DFT results

| compound | symmetry | method | remark | result |
|---|---|---|---|---|
| Sn2Pb5Ce3 | Cmmm | DFT (r2SCAN) | - | volume per atom 29 Å³/atom |
| Sn2ZnLa6 | P-62m | DFT (r2SCAN) | - | plasma frequency ωp 2.14 eV; Fermi velocity vF (rms) 2.77 ×10⁵ m/s; product of resistivity and mean free path 32.7 ×10⁻¹⁶ Ω m²; lowest plasma frequency ωp 1.71 eV; max. plasma freq. 2.82 eV; figure of merit ρλ along the optimal transport axis 22.1 ×10⁻¹⁶ Ω m² |
| Zn2MoTi3 | P4/mmm | DFT (r2SCAN) | - | real part of the relative permittivity at 633 nm 6.0; imaginary part of the dielectric function at 633 nm 23 |
| Au6Ag3Ge | P21/m | DFT (r2SCAN) | - | nearest-neighbour Au–Ge distance 2.76 Å; closest Au–Au contact distance 2.84 Å; nearest-neighbour Ag–Au distance 2.87 Å; closest Ag–Ag contact distance 2.89 Å |
| PbTl4I6 | Pbam | r2SCAN shifted to the HSE06 gap+SOC | - | n(0) 2.62; ion-clamped dielectric constant 6.87; real part of the complex refractive index at 589 nm 2.99; optical birefringence (λ → ∞) 0.020; birefringence Δn at 589 nm 0.010; direct absorption edge (α = 1 μm⁻¹) 2.41 eV |
| NaLi4Cl5 | C2/m | DFT (r2SCAN) | - | principal EFG component Vzz at the Na site 0.20 ×10²¹ V/m²; asymmetry parameter η of the Na EFG tensor 0.57; abs(CQ) for Na 0.507 MHz; Na NQR frequency ν_NQR (highest line) 0.267 MHz |
| Ca8Pd2Al | C2/m | DFT (r2SCAN) | - | formation energy -0.3 eV/atom |
| CrCa2SbO6 | P21/m | r2SCAN+U shifted to the HSE06 gap | - | index of refraction at 34° to the a-axis for a wavelength of 589 nm 2.01; 589 nm refractive index for polarization 34° off the c-axis 2.01; index of refraction along b at a wavelength of 589 nm 2.03 |
| Ir3Ni3Ti2 | Pmmm | DFT (r2SCAN) | metallic, and in good metals electrons carry most of the heat | ratio of bulk to shear moduli (K/G) 1.88; longitudinal elastic wave velocity (vl) 5.68 km/s; transverse speed of sound 3.16 km/s; mean acoustic wave velocity 3.52 km/s; Debye temperature 447 K; minimum lattice thermal conductivity 1.2 W/(m·K) |
| AlPdPt2 | Fmmm | DFT (r2SCAN) | - | average net Bader charge per Pt atom -0.85 e; average net Bader charge per Pd atom -0.44 e; average net Bader charge per Al atom 2.15 e |
| La4O2Se3 | C2/m | DFT (r2SCAN) | - | volume per atom 24 Å³/atom |
| arsenic(III) iodide | P-31m | r2SCAN+rVV10 | - | average Bader volume per As atom 18.2 Å3; average Bader volume per I atom 43.6 Å3 |
| AuBa4Sb2 | R-3m | r2SCAN+rVV10 | - | ρ × λ (worst axis) 47.1 ×10⁻¹⁶ Ω m² |
| C16H14FeN6S4 | P-1 | r2SCAN+rVV10 | - | average net Bader charge per Fe atom 1.44 e; average net Bader charge per C atom 0.25 e; average net Bader charge per N atom -1.42 e; average net Bader charge per H atom 0.17 e; average net Bader charge per S atom 0.16 e |
| NbK2Br2Cl4 | C2/m | r2SCAN+rVV10 | - | depth of the other spin channel's band edge below the valence band maximum 2.28 eV; spin splitting between the conduction band edges 0.45 eV |
| Al3Mn2V | P4mm | r2SCAN+SOC | - | V orbital moment for magnetization along the c axis -0.019 Bohr magnetons; orbital moment of V for a-axis magnetisation -0.019 Bohr magnetons |
| CaGeBi | Cmcm | r2SCAN+rVV10 | - | lightness (L*) 76; redness (a*) 6; CIELAB b* 0.00; chroma in the CIE L*a*b* colour space 6 |
| AuNiLa2N | P4/mmm | DFT (r2SCAN) | - | normalized volume derivative of the magnetic moment, (V/M)(dM/dV) 2.38; bulk modulus (K) 101 GPa |
| Sr2Au3Ga4Al | P-4m2 | DFT (r2SCAN) | - | lightness (L*) 83; redness (a*) -6; CIELAB b* 7; chroma in the CIE L*a*b* colour space 10 |
| CoCrTa | Imma | DFT (r2SCAN) | - | real part of the relative permittivity at 633 nm 2.0; imaginary part of the dielectric function at 633 nm 34 |
| YSc2Cu4Si4 | Immm | DFT (r2SCAN) | - | principal EFG component Vzz at the Y site 3.15 ×10²¹ V/m²; asymmetry parameter η of the Y EFG tensor 0.05; principal EFG component Vzz at the Sc site 1.69 ×10²¹ V/m²; asymmetry parameter η of the Sc EFG tensor 0.30; abs(CQ) for Sc 9.00 MHz; Sc NQR frequency ν_NQR (highest line) 1.91 MHz |
| Bi4Zr3Hf | Pmmn | r2SCAN+rVV10 | - | nearest-neighbour Hf–Bi distance 3.00 Å; nearest-neighbour Zr–Bi distance 3.00 Å |
| NaHf2VF11 | C2/m | r2SCAN+U | - | average spin moment per V atom including induced moments 3 Bohr magnetons |
| InB3O6 | Ibam | DFT (r2SCAN) | - | nearest-neighbour B–O distance 1.34 Å; nearest-neighbour In–O distance 2.31 Å |
| HfZr4N | C2/c | DFT (r2SCAN) | - | ρ × λ (worst axis) 42.8 ×10⁻¹⁶ Ω m² |
| AuAgY2Se4 | P-6m2 | r2SCAN+rVV10 shifted to the HSE06 gap | - | ordinary refractive index at 589 nm 2.46; n (E ∥ c, λ = 589 nm) 2.79 |
| Zn4PdTi5 | Pmmm | DFT (r2SCAN) | - | average net Bader charge per Ti atom 1.05 e; average net Bader charge per Pd atom -1.42 e; average net Bader charge per Zn atom -0.96 e |
| H3OAsF6 | P-1 | r2SCAN+rVV10 | - | rigidity modulus 14.3 GPa; Young's modulus 34.6 GPa; negative ratio of transverse to axial strain 0.21; crystallographic density Dx 3.25 g cm⁻³; bulk modulus (K) 18.4 GPa; universal elastic anisotropy index 1.4 |
| LiTlMnBr6 | P312 | r2SCAN+SOC | - | magnetocrystalline anisotropy coefficient 0.0045 MJ/m³; magnetic anisotropy ΔE 0.0068 meV per magnetic atom |
| In2Ca2SrGe | Cmcm | DFT (r2SCAN) | - | mean imaginary part of the interband dielectric function from 800 to 2500 nm 13 |
| CuAsO3 | R-3 | DFT (r2SCAN) | - | average Bader volume per Cu atom 11.8 Å3; average Bader volume per As atom 6.4 Å3; average Bader volume per O atom 11.5 Å3 |
| Al3Ir2NiTi2Sc | Amm2 | DFT (r2SCAN) | - | number of electrons in occupied 5d states per Ir atom 8.0; Ir 5d-band center vs. EF (occupied states) -3.20 eV; number of electrons in occupied 3p states per Al atom 2.4; Al 3p-band center vs. EF (occupied states) -3.20 eV |